We ran r2SCAN+rVV10 on AgCd2AlTe4 (I-42m) (for T = 300 K) and found that its cutoff frequency for 50% of the phonon heat transport is 18 cm⁻¹ and its cutoff frequency for 90% of the phonon heat transport is 55 cm⁻¹.
We ran r2SCAN+rVV10 on Ba6SbP3 (P21/m) (for T = 600 K) and found that its cutoff frequency for 50% of the phonon heat transport is 27 cm⁻¹ and its cutoff frequency for 90% of the phonon heat transport is 75 cm⁻¹.
When TeO3 (Pnma) (for T = 300 K) is calculated with DFT (r2SCAN), the cutoff frequency for 50% of the phonon heat transport is 107 cm⁻¹ and the cutoff frequency for 90% of the phonon heat transport is 171 cm⁻¹.
We ran DFT (r2SCAN) on Cu2CdSiSe3S (Cm) (for T = 300 K) and found that its cutoff frequency for 50% of the phonon heat transport is 28 cm⁻¹ and its cutoff frequency for 90% of the phonon heat transport is 56 cm⁻¹.
When BiPt3O8 (P63mc) (at 300 K) is calculated with DFT (r2SCAN), the cutoff frequency for 50% of the phonon heat transport is 49 cm⁻¹ and the cutoff frequency for 90% of the phonon heat transport is 192 cm⁻¹.
When GaSb (for T = 300 K) is calculated with r2SCAN+rVV10, the cutoff frequency for 50% of the phonon heat transport is 39 cm⁻¹ and the cutoff frequency for 90% of the phonon heat transport is 78 cm⁻¹.
When LaVO4 (P4/nbm) (for T = 300 K) is calculated with DFT (r2SCAN), the cutoff frequency for 50% of the phonon heat transport is 78 cm⁻¹ and the cutoff frequency for 90% of the phonon heat transport is 289 cm⁻¹.
We ran r2SCAN+rVV10 on GaTe (R-3m) (for T = 600 K) and found that its cutoff frequency for 50% of the phonon heat transport is 42 cm⁻¹ and its cutoff frequency for 90% of the phonon heat transport is 79 cm⁻¹.